Computed values

| crystal | space group | method | barium 5d density of states at the Fermi energy per eV per barium atom | strontium 4d density of states at the Fermi energy per eV per strontium atom | silicon 3p density of states at the Fermi energy per eV per silicon atom |
|---|---|---|---|---|---|
| BaSrSi2 | Amm2 | DFT-r2SCAN | 0.43 | 0.26 | 0.12 |